First-principles data

free-standing puckered SnS ML with N at one S site
functional: HSE
remark: a lower bound, as the guest's own compounds aren't counted; not checked against measurements
formation energy when neutral (Sn-rich, with N from N2 gas): 2.12 eV
formation energy when neutral (S-rich, with N from N2 gas): 2.94 eV

wet chemical oxidation of the Si-Si bond of SiH(SiH₃)F-SiH₃ (Si cluster model) with aqueous H₂O₂, extra explicit H2O: 3, etchant: 1 mol/L, reaction type: multistep oxidation
functional: LC-ωPBE-D3(BJ)/SMD//B3LYP-D4
remark: this method missed its lab check; in ωB97M-V/SMD it lies below a neighboring minimum, so is no barrier from that side
Gibbs energy of the first transition state relative to the separated reactants (Si-O forms and H transfer, 25 °C): 36.3 kJ/mol

B3 aluminum arsenide, C interstitial defect, Δμ_i = 0 for all elements, relative to the elemental phases
functional: rev-vdW-DF2 with HSE06 band edges
remark: a lower state may be missing; not checked against measurements
formation energy with Fermi level in mid gap: 4.50 eV
most stable charge with Fermi level in mid gap: 0.00 e

H₂SO₄-aided reaction of Si(NH₂)₂(OH)-NHSiH₃ (SiN cluster model) with liquid water to break the Si-N bond, extra explicit H2O: 3, etchant: 1 mol/L, preassociated, mechanism: associative
functional: PBE0-D3(BJ)/SMD//B3LYP-D4
remark: this method missed its lab check
Gibbs energy of the fourth intermediate relative to the separated reactants (adduct, 25 °C): -60.1 kJ/mol
Gibbs energy of the fifth transition state relative to the separated reactants (Si-N breaks, 25 °C): -39.8 kJ/mol
Gibbs energy of the product complex relative to the separated reactants (25 °C): -131.3 kJ/mol